First-principles data

| compound | space group | system | method | remark | result |
|---|---|---|---|---|---|
| ZnGaF5 | No. 71 | uniaxial ε_[100] = +3%, ε_⊥ = 0 | r²SCAN | - | directional harmonic mean hole mass ⟨1/m_h*⟩⁻¹ 1.803 mₑ; applied uniaxial stress (σ > 0 for tension) 6.386 GPa |
| Ag2C2N2TeSe | P3m1 | - | PBEsol | - | directional harmonic mean hole mass ⟨1/m_h*⟩⁻¹ 0.444 mₑ |
| NaScRuH6 | No. 216 | - | SCAN+rVV10 | - | directional harmonic mean hole mass ⟨1/m_h*⟩⁻¹ 5.387 mₑ |
| YGaO3 | No. 221 | using the LaGaO3 cell parameters | vdW-DF-C09 | - | directional harmonic mean hole mass ⟨1/m_h*⟩⁻¹ 0.787 mₑ |
| AgLaSe2 | R-3m | - | r²SCAN | doubtful | directional harmonic mean hole mass ⟨1/m_h*⟩⁻¹ 0.538 mₑ |
| Pb2Hf2ZrO8 | No. 12 | 20 GPa | WC | - | directional harmonic mean hole mass ⟨1/m_h*⟩⁻¹ 0.740 mₑ |
| Sb4TeSe3Cl4 | No. 156 | (0001) in-plane biaxial strain of -2.4% | BEEF-vdW | - | directional harmonic mean hole mass ⟨1/m_h*⟩⁻¹ 1.157 mₑ; strain energy 5.500 meV/atom; mean biaxial stress (tension positive) -1.202 GPa |
| ZnBr2 | I-42d | - | PBEsol | - | directional harmonic mean hole mass ⟨1/m_h*⟩⁻¹ 0.855 mₑ |
| InSeI | P3m1 | on the lattice of InSeBr | rev-vdW-DF2 | - | directional harmonic mean hole mass ⟨1/m_h*⟩⁻¹ 0.534 mₑ |
| pyrite-type SiN2 | - | (001) in-plane biaxial strain of +2.4% | optB86b-vdW | doubtful | directional harmonic mean hole mass ⟨1/m_h*⟩⁻¹ 0.725 mₑ |
| Mg6Te5Se | No. 12 | [001], [010] shear strain component = +1.2% | revTPSS | doubtful | directional harmonic mean hole mass ⟨1/m_h*⟩⁻¹ 0.351 mₑ |
| Hg2GeSe4 | No. 121 | - | GLLB-SC | - | directional harmonic mean hole mass ⟨1/m_h*⟩⁻¹ 0.255 mₑ |